Calculated properties

Within RPBE ΔSCF on r2SCAN+rVV10 geometries, a surface Co atom (bonded to 9 Co, and to N of the adsorbate; 0.2 Å above the adsorbate-free surface's top heavy atom) beside reacted N2O (split into N2 (on Co) and O (on Co)) on adsorbate-free Co(0001) (surface concentration Γ = 1.19 nm⁻²) (remark: other products may be lower; about the mean of a spin-split line) is found to have a core-level Co 2p3/2 binding-energy shift (relative to the substrate's own line) of -0.05 eV.
Within PBEsol ΔSCF on r2SCAN+rVV10 geometries, a surface Co atom (bonded to 7 Si, and to Si of the adsorbate; 0.5 Å below the adsorbate-free surface's top heavy atom) beside reacted SiH3(NMe2) (split into C2H8NSi (on Co and Si) and H (on Co and Si)) on adsorbate-free (111) surface of CoSi2 with Si/Co/Si as its top three atomic layers (surface concentration Γ = 0.91 nm⁻²) (remark: its lab check passed, but had no case like this; other products may be lower) is found to have a core-level Co 2p3/2 binding-energy shift (relative to the substrate's own line) of 0.19 eV.